{"compound": "hydroxylated m-HfO2(-111) (2.3 terminal OH nm⁻², 2.3 bridging OH nm⁻²)", "system": "reaction O-H* + O-Zr(C5H5)(NMe2)2* → (O)2Zr(C5H5)(NMe2)* + HNMe2 (later ligand exchange; following O-H* + ZrCp(NMe2)3 → O-Zr(C5H5)(NMe2)2* + HNMe2; the grafted Zr is bonded to two O of the surface), in-plane supercell area 1.31 nm²", "method": "ωB97M-V//r²SCAN+rVV10", "remark": "not checked against measurements", "reaction energy (to the separated products) [eV]": 1.55, "reaction energy (to the separated products, at the best site found) [eV]": 0.99, "reaction energy (to the adsorbed products, before desorption) [eV]": 0.86, "desorption energy of the gaseous product [eV]": 0.68}
{"compound": "SiO2(101) surface in the α-cristobalite phase with a silanol number of 4.9 OH/nm² (single silanols)", "system": "etch step (*O)SiF3 + HCOOH(g) → *OH + SiF3(OCHO)(g) (HCOOH breaking the last Si-O back bond; once the site has reacted with 2 HF), A_cell = 1.63 nm²", "method": "r²SCAN+rVV10", "remark": "the saddle covers only a later part of the step; the saddle may be that of another motion", "change in the cell's outward dipole (at the transition state, from the surface before the step) [e Å]": -0.12}